Calculated properties

At the r²SCAN+U level, Ni2MoO6 [P-1] shows a magnetic moment per atom of 0.00 μ_B/atom.